First-principles data

## the reaction Ni(Me-amd)2* + H* → Ni(Me-amd)* + HMe-amd* on Si-terminated NiSi2(111), HMe-amd: N,N'-dimethylacetamidine, Me-amd: N,N'-dimethylacetamidinate
rev-vdW-DF2 results
remark: this method puts whole depositions too far uphill
Δ<sub>r</sub>E for separately adsorbed species: -0.73 eV

## reaction Si(CH3)3(N(C(CH3)(NCH(CH3)2))(CH(CH3)2))* → iPr-amd* + Si(CH3)3* on Co(0001), iPr-amd: N,N'-diisopropylacetamidinate
rev-vdW-DF2 results
remark: this method missed its lab check
transition-state energy relative to the adsorbed reactant: 1.45 eV
apparent activation energy relative to the gas-phase reactant: 0.50 eV